Calculated properties

When the reaction HF(g) → HF(surface, split or whole) on rearranged amorphous SiO$_{2}$ with free OH groups after adsorption of 2.8 HF/nm² (1.45 nm² surface cell) is calculated with RPBE//r2SCAN+rVV10 (remark: not checked against measurements; a rebuilt layer, which a real surface needn't reach; its edge-sharing tetrahedra may be unusually reactive; one patch of a glass that a learned potential made), the mean reaction energy (from zero up to this coverage) is -1.39 eV and the mean reaction energy (from 1.4 per nm² up to this coverage) is -0.96 eV.
We ran r2SCAN + defect scattering theory on HfSi (hafnium monosilicide) [Pnma] (remark: not checked against measurements; this defect holds the excess only above a site fraction of about 3e-08 at 400 °C; only the initial slope, as a whole at.% may add far less; spin-orbit coupling would change it) and found that its residual resistivity per at.% of excess Si (dilute limit, with Si on Hf's site as the compensating defect) is 52.7 μΩ cm.
We ran HSE06 on r2SCAN geometries on a Ga atom (bonded to 4 O; 3.79 Å from the defect) at an O vacancy (charge +2; the missing O was bonded to 2 Ga and 1 Zn; nearest metals Zn at 2.6 Å, Ga at 2.9 Å, Ga at 3.0 Å, Ga at 3.1 Å and Ga at 3.2 Å) in amorphous gallium zinc oxide with an atomic Ga:Zn ratio of 2:1 (remark: such values missed their lab check; a learned potential made the glass) and found that its quadrupole coupling C_Q of ⁷¹Ga is -16.9 MHz.
When the oxygen self-interstitial in InGaZnO$_{4}$ (indium gallium zinc oxide) [P2/m] (Ga and Zn ordered in rows, charge 0, C1 but nearly Cs symmetry, atom: the defect's O, with 1 O, 1 Ga and 1 In as neighbours) is calculated with r2SCAN meta-GGA, the on-site force constant (stiffest axis, with all other atoms held) is 30.4 eV/Å², the on-site force constant (middle axis, with all other atoms held) is 21.0 eV/Å² and the on-site force constant (softest axis, with all other atoms held) is 2.05 eV/Å².